Computed values

r2SCAN+rVV10 predicts that Fd-3m C(100) on F-43m GaAs(100) has a shortest distance across of 2.01 Å. r2SCAN+rVV10 gives a film of Cu(110) (Fm-3m) on GaO2H(100) (Pnma) a shortest distance across of 2.13 Å and an interface dipole of 0.653 eV. r2SCAN+rVV10 gives Fm-3m Pt(111) on Ibam Ba2ZnSb2(010) a shortest distance across of 2.64 Å and an interface dipole of 3.24 eV. r2SCAN+rVV10 predicts that a film of Pt(110) (Fm-3m) on BiO2(100) (C2/c) has a shortest distance across of 1.93 Å and an interface dipole of 0.573 eV. r2SCAN+rVV10 gives a film of V2GaC(0001) (P63/mmc) on InGaZnO4(11-20) (R3m) a shortest distance across of 1.92 Å and an interface dipole of 0.949 eV. r2SCAN+rVV10 predicts that Fm-3m Cu(111) on I-42d AgInTe2(001), fit 3 has a shortest distance across of 2.46 Å and an interface dipole of -0.611 eV. r2SCAN+rVV10 predicts that a film of Ni2Si(001) (Pnma) on ZrCoBi(110) (F-43m) has a shortest distance across of 2.30 Å and an interface dipole of 0.757 eV. r2SCAN+rVV10 gives I4/mmm In(110) on P63/mmc MnTe(10-10) a shortest distance across of 2.97 Å and an interface dipole of -0.687 eV. r2SCAN+rVV10 predicts that a film of NbRh3(100) (Pm-3m) on BaCu2S2(001) (Pnma) has a shortest distance across of 2.32 Å and an interface dipole of 0.430 eV. r2SCAN+rVV10 gives a film of BaCl2(100) (Pnma) on Si(111) (Fd-3m) a shortest distance across of 2.24 Å. r2SCAN+rVV10 gives a film of Ta(110) (Im-3m) on AgAlSe2(101) (I-42d), lattice match 2 a shortest distance across of 2.60 Å and an interface dipole of 0.754 eV. r2SCAN+rVV10 predicts that a film of NiAl(110) (Pm-3m) on KNdS2(10-14) (R-3m) has a shortest distance across of 2.45 Å and an interface dipole of 1.63 eV. r2SCAN+rVV10 predicts that a film of TiAl3(112) (I4/mmm) on BaSb2O6(10-11) (P-31m) has a shortest distance across of 1.83 Å and an interface dipole of 0.315 eV. r2SCAN+rVV10 predicts that a film of Cu(110) (Fm-3m) on CaNb2O6(010) (Pbcn), lattice match 2 has a shortest distance across of 1.91 Å and an interface dipole of -0.121 eV. r2SCAN+rVV10 predicts that a film of Au(111) (Fm-3m) on CdSe(110) (F-43m) has a shortest distance across of 2.62 Å and an interface dipole of 0.276 eV. r2SCAN+rVV10 predicts that a film of YSe(100) (Fm-3m) on NdSF(001) (P4/nmm) has a shortest distance across of 2.76 Å and an interface dipole of -1.47 eV. r2SCAN+rVV10 predicts that a film of Cu(111) (Fm-3m) on NbBO4(110) (I41/amd) has a shortest distance across of 1.97 Å. r2SCAN+rVV10 predicts that a film of Al(111) (Fm-3m) on ScNbO4(110) (P2/c) has a shortest distance across of 1.85 Å and an interface dipole of 0.522 eV. r2SCAN+rVV10 predicts that Pmmn CrSBr(001) on Cmc21 Si2N2O(100), fit 2 has a shortest distance across of 2.43 Å. r2SCAN+rVV10 gives a film of ScB12(110) (Fm-3m) on InGaAs2(100) (P-4m2) [zincblende (110)] a shortest distance across of 2.03 Å and an interface dipole of 0.950 eV. r2SCAN+rVV10 predicts that a film of C(0001) (P63/mmc) on Sr4P2O(101) (I4/mmm) has a shortest distance across of 3.03 Å and an interface dipole of 1.31 eV. r2SCAN+rVV10 predicts that P63/mmc Mg(0001) on R-3m KYS2(10-14), fit 3 has a shortest distance across of 2.59 Å and an interface dipole of 1.04 eV. r2SCAN+rVV10 predicts that P-3m1 Sc2C(0001) on P-3m1 Tm2O2S(0001) has a shortest distance across of 2.09 Å and an interface dipole of 2.35 eV. r2SCAN+rVV10 gives a film of NiSi(011) (Pnma) on Ba3P14(010) (P21/c) a shortest distance across of 2.22 Å and an interface dipole of 0.760 eV. r2SCAN+rVV10 predicts that a film of CuSe2(010) (Pnnm) on Si2N2O(100) (Cmc21), lattice match 2 has a shortest distance across of 1.90 Å. r2SCAN+rVV10 predicts that Pm-3m LaAlO3(100) on Fd-3m C(100) has a shortest distance across of 1.33 Å. r2SCAN+rVV10 predicts that a film of Au(100) (Fm-3m) on SnF3(100) (Fm-3m) has a shortest distance across of 2.55 Å and an interface dipole of -0.278 eV. r2SCAN+rVV10 predicts that Fm-3m Pt(111) on F-43m BeSe(111)A has a shortest distance across of 2.31 Å. r2SCAN+rVV10 predicts that a film of Au(111) (Fm-3m) on GdTaO4(010) (P2/c) has a shortest distance across of 2.50 Å and an interface dipole of 0.523 eV. r2SCAN+rVV10 predicts that a film of CuAl2(110) (I4/mcm) on LaSeF(10-10) (P63/mmc), lattice match 2 has a shortest distance across of 1.80 Å and an interface dipole of 1.00 eV. r2SCAN+rVV10 predicts that a film of NiAl(111) (Pm-3m) on GaP(111)B (F-43m), lattice match 3 has a shortest distance across of 2.16 Å and an interface dipole of 0.00335 eV. r2SCAN+rVV10 gives P4/mmm CoPt(001) on Cmc21 SrBi2Ta2O9(100) a shortest distance across of 1.92 Å and an interface dipole of -1.28 eV.